Relaxed structures from a DFT study of Co on W's site beside O on Se's site in free-standing monolayer 2H-WSe2

They can include metastable forms and reference structures, such as a clean host or a free molecule. Learned potentials proposed many of the starting structures, and made any amorphous part.

A slab (CoOSe71W35, charge +1, net moment 4 μB), relaxed in r2SCAN+rVV10:
108
Lattice="19.7951 0 0 -9.8975 17.143 0 0 0 19" pbc="T T F"
Se -0.03 1.974 7.693
Se 3.235 1.902 7.936
Se 16.503 1.935 7.912
Se -1.674 4.802 7.889
Se 1.656 4.787 7.891
Se 4.941 4.755 7.949
Se -3.308 7.63 7.948
Se -0.002 7.648 7.928
Se 3.304 7.625 7.948
Se -6.575 13.306 7.932
Se 6.606 13.336 7.938
Se 9.899 13.294 7.934
Se -4.936 16.174 7.925
Se 4.961 16.195 7.924
Se 6.573 1.903 7.96
Se 9.89 1.91 7.972
Se 13.201 1.912 7.963
Se 8.241 4.753 7.975
Se 11.538 4.756 7.975
Se 14.832 4.772 7.951
Se 6.593 7.607 7.967
Se 9.892 7.608 7.977
Se 13.194 7.612 7.97
Se -4.948 10.471 7.965
Se -1.646 10.487 7.955
Se 1.654 10.488 7.953
Se 4.956 10.48 7.965
Se 8.247 10.457 7.968
Se 11.55 10.454 7.969
Se -3.293 13.33 7.962
Se 0.006 13.344 7.96
Se 3.31 13.341 7.962
Se -8.273 16.154 7.958
Se -1.647 16.196 7.967
Se 1.655 16.2 7.965
Se 8.338 16.222 7.969
Co 0.099 0.068 9.482
W -1.577 2.88 9.504
W 1.475 2.868 9.512
W 9.9 0.007 9.633
W 13.222 0.002 9.62
W 16.498 0.029 9.576
W 8.224 2.846 9.636
W 4.898 2.851 9.609
W 11.55 2.852 9.638
W 14.872 2.868 9.611
W -3.298 5.717 9.603
W -0.004 5.719 9.563
W 3.284 5.705 9.601
W 6.581 5.701 9.632
W 9.891 5.706 9.643
W 13.194 5.709 9.635
W -4.946 8.568 9.631
W -1.652 8.575 9.611
W 1.65 8.574 9.61
W 4.945 8.568 9.628
W 8.237 8.558 9.639
W 11.549 8.558 9.64
W -6.597 11.425 9.63
W -3.295 11.425 9.627
W 0.005 11.437 9.623
W 3.302 11.432 9.625
W 6.609 11.44 9.627
W 9.899 11.416 9.628
W 11.558 14.217 9.597
W -4.955 14.289 9.616
W -1.648 14.288 9.628
W 1.659 14.294 9.626
W 4.976 14.307 9.613
W 8.27 14.253 9.599
W -6.604 17.095 9.578
W -3.321 17.14 9.622
O -0.021 2.041 10.506
Se 8.411 16.317 11.118
Se 3.14 1.896 11.208
Se 16.607 1.927 11.23
Se -1.617 4.728 11.236
Se 1.597 4.718 11.236
Se -8.345 16.244 11.154
Se 6.543 1.901 11.287
Se 9.889 1.905 11.302
Se 13.231 1.906 11.287
Se 4.908 4.743 11.282
Se 8.23 4.75 11.302
Se 11.548 4.753 11.306
Se 14.866 4.76 11.285
Se -3.287 7.607 11.285
Se -0.001 7.603 11.26
Se 3.284 7.603 11.28
Se 6.581 7.606 11.301
Se 9.891 7.612 11.307
Se 13.204 7.611 11.303
Se -4.945 10.474 11.296
Se -1.641 10.472 11.288
Se 1.652 10.474 11.286
Se 4.953 10.482 11.29
Se 8.245 10.471 11.297
Se 11.549 10.467 11.299
Se -6.593 13.336 11.298
Se -3.303 13.335 11.287
Se 0.007 13.34 11.292
Se 3.321 13.347 11.282
Se 9.899 13.328 11.284
Se 6.619 13.362 11.29
Se -4.976 16.191 11.285
Se -1.658 16.196 11.29
Se 1.667 16.199 11.29
Se 4.999 16.211 11.28

A slab (CoOSe71W35, charge +1), relaxed in HSE06:
108
Lattice="19.7233 0 0 -9.8616 17.0809 0 0 0 19" pbc="T T F"
Se -6.547 13.247 7.823
Se 6.546 13.246 7.822
Se 9.862 13.224 7.79
Se -8.183 16.074 7.755
Se -4.916 16.134 7.84
Se 4.916 16.134 7.84
Se 8.182 16.072 7.753
Se -0.001 1.756 7.926
Se 3.196 1.933 7.917
Se 6.545 1.915 7.896
Se 9.862 1.908 7.899
Se 13.179 1.915 7.896
Se 16.527 1.934 7.915
Se 4.921 4.738 7.898
Se 8.213 4.736 7.903
Se 11.511 4.736 7.904
Se 14.803 4.738 7.9
Se -1.638 4.759 7.885
Se 1.639 4.758 7.885
Se -3.286 7.59 7.885
Se 0 7.61 7.877
Se 3.286 7.59 7.885
Se 6.57 7.572 7.887
Se 9.862 7.567 7.887
Se 13.154 7.572 7.888
Se -4.923 10.422 7.868
Se -1.642 10.445 7.873
Se 1.642 10.445 7.873
Se 4.923 10.422 7.867
Se 8.21 10.403 7.858
Se 11.514 10.403 7.858
Se -3.278 13.285 7.862
Se 0 13.296 7.873
Se 3.277 13.285 7.861
Se -1.644 16.148 7.883
Se 1.644 16.148 7.883
Co 9.859 16.724 9.183
W 8.223 14.208 9.438
W 11.5 14.209 9.438
W 6.552 0.008 9.537
W 13.171 0.008 9.537
W -4.931 8.538 9.545
W 4.931 8.538 9.544
W 8.217 8.527 9.542
W 11.507 8.527 9.542
W -1.644 8.553 9.542
W 1.644 8.553 9.542
W -3.291 11.392 9.53
W 0 11.398 9.536
W 3.291 11.392 9.53
W 6.575 11.378 9.515
W 9.862 11.37 9.5
W 13.148 11.379 9.516
W -4.94 14.235 9.505
W -1.647 14.241 9.534
W 1.647 14.241 9.534
W 4.939 14.235 9.505
W -6.586 17.051 9.488
W 6.587 17.051 9.488
W 9.862 0.008 9.551
W 4.886 2.848 9.562
W 8.204 2.84 9.563
W 11.52 2.84 9.563
W 14.838 2.846 9.563
W -1.504 2.924 9.584
W 1.502 2.925 9.586
W -3.282 5.697 9.557
W 0 5.721 9.55
W 3.283 5.698 9.556
W 6.564 5.686 9.561
W 9.862 5.684 9.562
W 13.16 5.686 9.562
O 0.001 2.313 10.677
Se -8.348 16.21 10.984
Se 8.347 16.207 10.984
Se 9.861 13.295 11.126
Se 3.164 1.883 11.19
Se 6.538 1.891 11.216
Se 9.862 1.895 11.221
Se 13.186 1.891 11.216
Se 16.56 1.883 11.19
Se 4.913 4.74 11.225
Se 8.211 4.738 11.224
Se 11.512 4.738 11.224
Se 14.811 4.739 11.225
Se -1.623 4.796 11.247
Se 1.625 4.798 11.247
Se -3.285 7.605 11.211
Se 0 7.622 11.209
Se 3.285 7.605 11.21
Se 6.573 7.593 11.213
Se 9.862 7.59 11.212
Se 13.151 7.593 11.214
Se -4.938 10.449 11.194
Se 4.938 10.448 11.193
Se 8.223 10.443 11.182
Se 11.5 10.443 11.182
Se -1.647 10.455 11.199
Se 1.647 10.455 11.199
Se -6.604 13.302 11.153
Se -3.303 13.295 11.185
Se 0 13.296 11.197
Se 3.303 13.294 11.184
Se 6.603 13.302 11.153
Se -4.963 16.122 11.177
Se -1.658 16.136 11.2
Se 1.658 16.136 11.2
Se 4.963 16.122 11.175

A slab (CoOSe71W35, charge +1), relaxed in HSE06:
108
Lattice="19.7233 0 0 -9.8616 17.0809 0 0 0 19" pbc="T T F"
Se -0.001 2.035 7.695
Se 3.246 1.902 7.925
Se 16.474 1.904 7.925
Se 4.934 4.749 7.945
Se 14.789 4.749 7.946
Se -1.669 4.814 7.888
Se 1.669 4.815 7.887
Se -3.296 7.613 7.95
Se 0 7.641 7.923
Se 3.296 7.614 7.95
Se -6.558 13.256 7.93
Se 6.559 13.257 7.93
Se -4.932 16.12 7.928
Se 4.934 16.121 7.929
Se 6.557 1.903 7.962
Se 9.862 1.903 7.969
Se 13.166 1.903 7.964
Se 8.218 4.738 7.975
Se 11.506 4.738 7.975
Se 6.575 7.582 7.971
Se 9.862 7.575 7.979
Se 13.148 7.582 7.972
Se -4.934 10.435 7.968
Se 4.935 10.435 7.968
Se 8.213 10.41 7.973
Se 11.511 10.41 7.973
Se -1.647 10.459 7.957
Se 1.647 10.459 7.956
Se 9.861 13.23 7.951
Se -3.289 13.29 7.965
Se 0 13.299 7.96
Se 3.289 13.29 7.966
Se -8.281 16.099 7.986
Se -1.646 16.142 7.965
Se 1.647 16.143 7.965
Se 8.283 16.101 7.988
Co -0.002 0.236 9.476
W -1.516 2.897 9.499
W 1.512 2.899 9.498
W 6.547 0.001 9.615
W 9.862 0.01 9.628
W 13.176 0.001 9.617
W 8.207 2.839 9.632
W 11.516 2.84 9.632
W 4.884 2.854 9.603
W 14.839 2.854 9.604
W -3.29 5.703 9.598
W 0 5.727 9.558
W 3.29 5.702 9.598
W 6.563 5.682 9.63
W 9.862 5.681 9.641
W 13.16 5.682 9.63
W -4.93 8.538 9.629
W 4.93 8.538 9.629
W 8.214 8.522 9.64
W 11.51 8.522 9.64
W -1.642 8.553 9.608
W 1.642 8.553 9.608
W -6.575 11.386 9.631
W -3.291 11.391 9.625
W 0 11.401 9.621
W 3.292 11.391 9.626
W 6.576 11.387 9.631
W 9.862 11.355 9.632
W 11.526 14.15 9.603
W -4.953 14.241 9.614
W -1.645 14.244 9.624
W 1.645 14.245 9.625
W 4.954 14.241 9.615
W 8.198 14.15 9.604
W -6.575 17.065 9.579
W 6.575 17.068 9.58
O 0 2.118 10.524
Se -8.333 16.189 11.14
Se 8.336 16.19 11.14
Se 3.146 1.904 11.207
Se 16.575 1.905 11.209
Se -1.607 4.733 11.226
Se 1.607 4.734 11.226
Se 6.526 1.901 11.275
Se 9.861 1.898 11.295
Se 13.196 1.901 11.275
Se 4.9 4.734 11.278
Se 8.207 4.732 11.296
Se 11.516 4.733 11.297
Se 14.823 4.735 11.279
Se -3.273 7.588 11.277
Se 0 7.591 11.259
Se 3.273 7.587 11.276
Se 6.563 7.576 11.298
Se 9.861 7.576 11.304
Se 13.16 7.577 11.298
Se -4.928 10.436 11.292
Se -1.642 10.444 11.281
Se 1.642 10.444 11.282
Se 4.929 10.436 11.292
Se 8.212 10.421 11.298
Se 11.512 10.421 11.298
Se -6.569 13.286 11.305
Se -3.297 13.297 11.279
Se 0 13.296 11.287
Se 3.297 13.297 11.279
Se 6.57 13.286 11.305
Se 9.862 13.262 11.275
Se -4.966 16.139 11.276
Se -1.658 16.144 11.282
Se 1.658 16.144 11.283
Se 4.967 16.139 11.277

A slab (CoOSe71W35, net moment 1 μB), relaxed in HSE06:
108
Lattice="19.7233 0 0 -9.8616 17.0809 0 0 0 19" pbc="T T F"
Se -8.104 16.022 7.743
Se -6.513 13.219 7.835
Se 9.862 13.241 7.825
Se 6.553 13.262 7.847
Se 8.205 16.11 7.809
Se -0.028 1.769 7.918
Se 3.176 1.919 7.937
Se 6.536 1.908 7.917
Se 9.852 1.907 7.923
Se 13.159 1.916 7.921
Se 16.475 1.955 7.915
Se 4.911 4.732 7.916
Se 8.203 4.735 7.925
Se 11.499 4.739 7.925
Se -1.651 4.761 7.904
Se 1.632 4.752 7.902
Se 14.788 4.752 7.918
Se -3.286 7.591 7.904
Se -0.001 7.609 7.896
Se 3.283 7.589 7.907
Se 6.564 7.573 7.91
Se 9.855 7.57 7.91
Se 13.149 7.576 7.911
Se -4.913 10.413 7.89
Se -1.634 10.44 7.896
Se 1.647 10.444 7.896
Se 4.926 10.428 7.894
Se 8.208 10.411 7.882
Se 11.514 10.405 7.879
Se -3.259 13.275 7.883
Se 0.01 13.293 7.897
Se 3.285 13.29 7.891
Se -4.891 16.119 7.861
Se -1.636 16.142 7.906
Se 1.645 16.148 7.906
Se 4.918 16.141 7.861
Co 9.978 16.665 9.243
W 16.416 0.026 9.51
W -6.564 11.365 9.537
W 6.577 11.39 9.54
W 9.864 11.372 9.521
W -8.169 14.179 9.455
W -4.919 14.217 9.525
W 4.948 14.243 9.531
W 8.21 14.224 9.47
W -6.571 17.022 9.499
W 6.563 -0.001 9.559
W 9.863 0.006 9.574
W 13.165 0.004 9.561
W 4.874 2.842 9.577
W 8.193 2.838 9.584
W 11.504 2.845 9.585
W -1.562 2.905 9.582
W 1.448 2.905 9.59
W 14.815 2.863 9.581
W -3.292 5.707 9.576
W -0.003 5.722 9.566
W 3.277 5.693 9.573
W 6.554 5.683 9.581
W 9.852 5.685 9.583
W 13.147 5.691 9.583
W -4.927 8.534 9.566
W -1.643 8.549 9.563
W 4.928 8.54 9.566
W 8.21 8.53 9.563
W 11.502 8.53 9.563
W 1.641 8.552 9.563
W -3.281 11.384 9.553
W 0.007 11.396 9.559
W 3.293 11.393 9.555
W -1.637 14.236 9.558
W 1.65 14.244 9.559
O -0.027 2.273 10.663
Se -8.287 16.149 11.024
Se 8.371 16.255 10.989
Se 9.871 13.304 11.136
Se 3.139 1.865 11.186
Se 6.524 1.888 11.233
Se 9.851 1.895 11.242
Se 13.169 1.895 11.235
Se 16.516 1.901 11.215
Se 4.901 4.73 11.241
Se 8.2 4.737 11.243
Se 11.5 4.742 11.246
Se 14.799 4.752 11.245
Se -3.284 7.603 11.234
Se -0.001 7.615 11.229
Se 3.281 7.599 11.229
Se 6.566 7.591 11.233
Se 9.855 7.593 11.231
Se 13.146 7.596 11.233
Se -4.928 10.439 11.216
Se -1.64 10.449 11.221
Se 8.223 10.448 11.202
Se 11.501 10.443 11.203
Se 1.651 10.452 11.222
Se 4.94 10.451 11.215
Se -6.573 13.278 11.181
Se -3.288 13.285 11.209
Se 0.008 13.293 11.221
Se 3.31 13.298 11.206
Se 6.608 13.314 11.184
Se -4.948 16.11 11.194
Se -1.652 16.131 11.224
Se 1.658 16.137 11.226
Se 4.967 16.133 11.204
Se -1.633 4.783 11.253
Se 1.612 4.779 11.257

A slab (CoOSe71W35, net moment 3 μB), relaxed in HSE06:
108
Lattice="19.7233 0 0 -9.8616 17.0809 0 0 0 19" pbc="T T F"
Se 0 2.05 7.684
Se 3.24 1.901 7.947
Se 16.484 1.901 7.946
Se -1.669 4.81 7.897
Se 1.669 4.81 7.896
Se 0 7.637 7.936
Se -8.221 16.108 7.948
Se 8.221 16.108 7.948
Se 6.561 1.901 7.977
Se 9.862 1.901 7.991
Se 13.163 1.901 7.977
Se 4.935 4.741 7.966
Se 8.218 4.739 7.991
Se 11.505 4.739 7.991
Se 14.788 4.741 7.966
Se -3.297 7.61 7.963
Se 3.297 7.61 7.962
Se 6.576 7.585 7.986
Se 9.862 7.58 7.992
Se 13.147 7.585 7.986
Se -4.931 10.436 7.979
Se 4.931 10.436 7.979
Se 8.215 10.421 7.986
Se 11.508 10.421 7.986
Se -1.647 10.456 7.971
Se 1.646 10.456 7.971
Se -6.566 13.266 7.968
Se -3.285 13.286 7.978
Se 0 13.295 7.979
Se 3.284 13.286 7.978
Se 6.566 13.266 7.968
Se 9.862 13.25 7.953
Se -4.913 16.123 7.954
Se -1.641 16.137 7.983
Se 1.641 16.137 7.983
Se 4.913 16.123 7.954
Co 0 0.189 9.483
W -1.519 2.904 9.507
W 1.518 2.904 9.508
W 6.564 0.004 9.635
W 9.862 0.004 9.647
W 13.159 0.004 9.635
W 4.89 2.843 9.621
W 8.205 2.841 9.649
W 11.519 2.841 9.649
W 14.833 2.843 9.621
W -3.285 5.7 9.611
W 0 5.718 9.566
W 3.285 5.7 9.611
W 6.564 5.686 9.644
W 13.159 5.686 9.644
W -4.929 8.539 9.642
W -1.643 8.549 9.621
W 1.643 8.549 9.621
W 4.929 8.539 9.641
W -6.57 11.38 9.642
W -3.289 11.389 9.64
W 0 11.395 9.636
W 3.289 11.389 9.64
W 6.57 11.38 9.642
W 9.862 11.376 9.641
W -4.932 14.238 9.631
W -1.645 14.237 9.642
W 1.645 14.237 9.642
W 4.932 14.238 9.631
W 8.234 14.197 9.614
W 11.49 14.197 9.614
W -6.59 17.036 9.595
W 6.59 17.036 9.595
W 9.862 5.685 9.655
W 8.216 8.529 9.652
W 11.507 8.529 9.652
O 0 2.106 10.514
Se 3.135 1.903 11.213
Se 16.588 1.903 11.213
Se -1.604 4.731 11.237
Se 1.604 4.732 11.237
Se -8.28 16.181 11.201
Se 8.281 16.181 11.201
Se 6.529 1.9 11.296
Se 9.862 1.899 11.309
Se 13.194 1.899 11.296
Se 4.9 4.73 11.288
Se 8.207 4.737 11.311
Se 11.516 4.737 11.311
Se 14.823 4.73 11.288
Se -3.274 7.585 11.289
Se 0 7.584 11.267
Se 3.274 7.585 11.289
Se 6.565 7.582 11.308
Se 9.862 7.583 11.316
Se 13.158 7.582 11.309
Se -4.928 10.436 11.305
Se -1.642 10.437 11.295
Se 1.642 10.437 11.295
Se 4.927 10.436 11.305
Se 8.215 10.433 11.307
Se 11.508 10.433 11.307
Se -6.581 13.29 11.293
Se -3.294 13.29 11.299
Se 0 13.289 11.303
Se 3.293 13.29 11.299
Se 6.581 13.29 11.293
Se 9.862 13.28 11.297
Se -4.949 16.141 11.288
Se -1.653 16.137 11.302
Se 1.653 16.137 11.302
Se 4.949 16.141 11.288

A slab (CoOSe71W35, net moment 5 μB), relaxed in HSE06:
108
Lattice="19.7233 0 0 -9.8616 17.0809 0 0 0 19" pbc="T T F"
Se -0.028 2.022 7.686
Se 16.436 1.918 7.923
Se -1.678 4.81 7.887
Se 1.659 4.797 7.891
Se -0.002 7.632 7.929
Se -6.534 13.244 7.944
Se 6.562 13.27 7.941
Se -8.168 16.073 7.949
Se -4.888 16.109 7.945
Se 4.911 16.129 7.933
Se 8.222 16.13 7.943
Se 3.224 1.881 7.955
Se 6.554 1.898 7.972
Se 9.854 1.904 7.98
Se 13.146 1.908 7.97
Se 4.928 4.737 7.955
Se 8.211 4.74 7.984
Se 11.496 4.745 7.983
Se 14.775 4.759 7.953
Se -3.298 7.611 7.955
Se 3.293 7.604 7.956
Se 6.572 7.584 7.976
Se 9.857 7.585 7.987
Se 13.142 7.591 7.979
Se -4.925 10.43 7.975
Se 4.934 10.437 7.972
Se 8.217 10.427 7.978
Se 11.51 10.425 7.979
Se -1.64 10.451 7.963
Se 1.648 10.453 7.961
Se -3.272 13.279 7.974
Se 0.006 13.292 7.969
Se 3.289 13.29 7.971
Se 9.864 13.273 7.973
Se -1.632 16.135 7.975
Se 1.641 16.14 7.97
Co 0.064 0.172 9.489
W -1.572 2.902 9.495
W 1.471 2.893 9.506
W 9.865 0.007 9.639
W 13.156 0.001 9.623
W 16.403 0.009 9.579
W 4.882 2.844 9.614
W 8.199 2.841 9.641
W 11.504 2.847 9.64
W 14.815 2.864 9.61
W -3.293 5.705 9.604
W -0.005 5.715 9.561
W 3.281 5.691 9.603
W 6.556 5.685 9.636
W 9.854 5.689 9.647
W 13.148 5.692 9.637
W -4.928 8.536 9.636
W -1.643 8.547 9.614
W 1.641 8.548 9.613
W 4.928 8.537 9.632
W 8.209 8.533 9.644
W 11.505 8.535 9.646
W -6.563 11.377 9.639
W -3.28 11.382 9.634
W 0.006 11.393 9.628
W 3.289 11.388 9.63
W 6.573 11.393 9.633
W 9.864 11.374 9.636
W -8.155 14.164 9.616
W -4.922 14.227 9.628
W -1.633 14.235 9.635
W 1.646 14.242 9.632
W 4.947 14.245 9.618
W 8.184 14.202 9.608
W -6.544 17.013 9.598
W -3.287 17.078 9.63
O -0.014 2.086 10.502
Se 3.128 1.888 11.2
Se 16.543 1.913 11.212
Se -1.616 4.728 11.232
Se 1.595 4.723 11.232
Se -8.225 16.145 11.211
Se 8.285 16.204 11.181
Se 6.525 1.899 11.287
Se 9.855 1.901 11.302
Se 13.179 1.904 11.283
Se 4.893 4.728 11.283
Se 8.2 4.738 11.302
Se 11.507 4.741 11.304
Se 14.811 4.745 11.284
Se -3.274 7.584 11.283
Se -0.001 7.58 11.261
Se 3.271 7.58 11.278
Se 6.56 7.581 11.301
Se 9.856 7.587 11.307
Se 13.154 7.586 11.303
Se -4.919 10.429 11.3
Se -1.634 10.433 11.289
Se 1.646 10.436 11.287
Se 4.929 10.438 11.293
Se 8.213 10.437 11.299
Se 11.508 10.435 11.304
Se -6.545 13.267 11.314
Se -3.277 13.282 11.293
Se 0.009 13.287 11.296
Se 3.299 13.295 11.283
Se 6.572 13.296 11.3
Se 9.859 13.3 11.267
Se -4.918 16.125 11.293
Se -1.64 16.135 11.296
Se 1.655 16.14 11.294
Se 4.951 16.147 11.28

A slab (CoOSe71W35, net moment 1 μB), relaxed in HSE06:
108
Lattice="19.7233 0 0 -9.8616 17.0809 0 0 0 19" pbc="T T F"
Se -0.002 2.036 7.694
Se 3.246 1.893 7.935
Se 16.472 1.895 7.933
Se -1.671 4.813 7.887
Se 1.669 4.813 7.886
Se 0 7.638 7.925
Se -6.548 13.252 7.943
Se 6.55 13.254 7.944
Se -8.211 16.088 7.943
Se -4.909 16.118 7.939
Se 4.912 16.12 7.939
Se 8.214 16.09 7.94
Se 6.56 1.903 7.966
Se 9.861 1.904 7.976
Se 13.161 1.904 7.966
Se 4.935 4.747 7.951
Se 8.218 4.742 7.981
Se 11.504 4.742 7.98
Se 14.787 4.748 7.951
Se -3.296 7.612 7.952
Se 3.297 7.612 7.953
Se 6.577 7.587 7.977
Se 9.861 7.584 7.985
Se 13.146 7.587 7.977
Se -4.929 10.433 7.971
Se 4.931 10.434 7.972
Se 8.215 10.424 7.978
Se 11.509 10.423 7.978
Se -1.645 10.455 7.96
Se 1.646 10.456 7.96
Se -3.28 13.285 7.968
Se 0.001 13.294 7.966
Se 3.282 13.286 7.968
Se 9.862 13.265 7.963
Se -1.639 16.138 7.969
Se 1.64 16.138 7.968
Co 0 0.273 9.475
W -1.518 2.902 9.497
W 1.51 2.903 9.498
W 6.566 0.001 9.621
W 9.862 0.007 9.634
W 13.157 0.001 9.62
W 8.207 2.842 9.637
W 11.515 2.843 9.636
W 4.888 2.852 9.607
W 14.834 2.853 9.607
W -3.289 5.703 9.6
W 0 5.724 9.558
W 3.288 5.701 9.6
W 6.563 5.686 9.634
W 9.861 5.687 9.645
W 13.159 5.687 9.634
W -4.928 8.538 9.632
W 4.928 8.539 9.633
W 8.215 8.532 9.644
W 11.508 8.532 9.644
W -1.641 8.55 9.611
W 1.642 8.55 9.611
W -6.567 11.381 9.635
W -3.286 11.388 9.63
W 0.001 11.396 9.626
W 3.287 11.388 9.63
W 6.568 11.382 9.635
W 9.862 11.373 9.634
W -8.18 14.18 9.606
W -4.933 14.234 9.62
W -1.641 14.239 9.63
W 1.642 14.24 9.63
W 4.935 14.235 9.619
W 8.184 14.184 9.604
W -6.566 17.042 9.584
W 6.567 17.05 9.584
O 0 2.123 10.522
Se 3.144 1.896 11.201
Se 16.574 1.898 11.204
Se -1.607 4.732 11.228
Se 1.606 4.732 11.228
Se -8.265 16.171 11.189
Se 8.267 16.176 11.188
Se 6.528 1.901 11.28
Se 9.861 1.9 11.297
Se 13.193 1.902 11.279
Se 4.899 4.732 11.279
Se 8.207 4.737 11.299
Se 11.516 4.737 11.3
Se 14.823 4.734 11.279
Se -3.273 7.585 11.279
Se 0 7.586 11.259
Se 3.273 7.585 11.278
Se 6.564 7.581 11.3
Se 9.861 7.584 11.306
Se 13.159 7.582 11.3
Se -4.924 10.434 11.296
Se -1.64 10.438 11.285
Se 1.641 10.438 11.285
Se 4.925 10.435 11.296
Se 8.215 10.435 11.3
Se 11.509 10.435 11.3
Se -6.561 13.281 11.3
Se -3.289 13.29 11.287
Se 0.001 13.29 11.292
Se 3.291 13.292 11.286
Se 6.565 13.285 11.299
Se 9.862 13.298 11.266
Se -4.942 16.137 11.276
Se -1.65 16.14 11.289
Se 1.652 16.14 11.289
Se 4.944 16.139 11.275

A slab (CoOSe71W35, charge -1, net moment 2 μB), relaxed in r2SCAN+rVV10:
108
Lattice="19.7951 0 0 -9.8975 17.143 0 0 0 19" pbc="T T F"
Se -6.555 13.297 7.82
Se 6.555 13.297 7.82
Se 9.897 13.308 7.804
Se -8.171 16.142 7.755
Se 8.17 16.142 7.755
Se -4.91 16.189 7.832
Se 4.91 16.189 7.833
Se 0 1.686 7.923
Se 6.579 1.918 7.904
Se 9.898 1.914 7.91
Se 13.216 1.918 7.905
Se 3.233 1.956 7.904
Se 16.561 1.956 7.904
Se -1.64 4.746 7.897
Se 1.641 4.746 7.897
Se 4.942 4.762 7.903
Se 8.244 4.757 7.911
Se 11.551 4.757 7.911
Se 14.853 4.762 7.904
Se -3.293 7.611 7.89
Se 0 7.622 7.884
Se 3.293 7.611 7.89
Se 6.593 7.607 7.894
Se 9.898 7.605 7.894
Se 13.202 7.607 7.894
Se -4.935 10.46 7.874
Se -1.645 10.475 7.881
Se 1.645 10.475 7.881
Se 4.935 10.46 7.875
Se 8.239 10.457 7.862
Se 11.556 10.457 7.862
Se -3.281 13.33 7.871
Se 0 13.338 7.882
Se 3.281 13.33 7.871
Se -1.642 16.202 7.891
Se 1.643 16.202 7.891
Co 9.897 16.659 9.205
W -8.211 14.278 9.44
W 8.211 14.278 9.44
W 3.348 0.001 9.484
W 16.448 0.001 9.485
W 8.245 8.571 9.548
W 11.55 8.571 9.548
W -6.592 11.428 9.522
W -3.296 11.428 9.54
W 0 11.433 9.547
W 3.296 11.428 9.54
W 6.592 11.427 9.522
W 9.898 11.429 9.502
W -4.948 14.287 9.512
W -1.647 14.29 9.546
W 1.647 14.29 9.547
W 4.948 14.287 9.512
W -3.309 17.14 9.547
W 3.309 17.14 9.548
W 9.898 0.004 9.564
W -1.517 2.881 9.579
W 1.516 2.882 9.579
W 4.916 2.864 9.565
W 8.237 2.854 9.573
W 11.557 2.854 9.574
W 14.879 2.864 9.566
W -3.291 5.716 9.563
W 0 5.728 9.558
W 3.291 5.715 9.562
W 6.591 5.713 9.569
W 9.898 5.711 9.57
W 13.204 5.713 9.57
W -4.943 8.569 9.552
W -1.647 8.576 9.551
W 1.647 8.576 9.551
W 4.943 8.569 9.552
O 0 2.238 10.656
Se -8.364 16.29 10.967
Se 8.364 16.289 10.967
Se 9.898 13.377 11.114
Se 3.197 1.891 11.192
Se 6.567 1.897 11.225
Se 9.897 1.903 11.234
Se 13.228 1.897 11.225
Se 16.598 1.891 11.193
Se -1.627 4.777 11.245
Se 1.628 4.777 11.245
Se 4.932 4.76 11.232
Se 8.242 4.762 11.235
Se 11.553 4.762 11.235
Se 14.863 4.76 11.232
Se -3.293 7.624 11.221
Se 0 7.632 11.219
Se 3.293 7.624 11.221
Se 6.596 7.628 11.221
Se 9.898 7.63 11.219
Se 13.199 7.628 11.221
Se -4.953 10.487 11.203
Se -1.651 10.484 11.211
Se 1.651 10.484 11.211
Se 4.953 10.487 11.203
Se 8.255 10.498 11.187
Se 11.54 10.498 11.187
Se -3.311 13.339 11.195
Se 0 13.337 11.212
Se 3.311 13.339 11.195
Se -6.619 13.357 11.166
Se 6.618 13.357 11.167
Se -4.971 16.179 11.196
Se -1.659 16.191 11.217
Se 1.659 16.19 11.217
Se 4.971 16.179 11.196
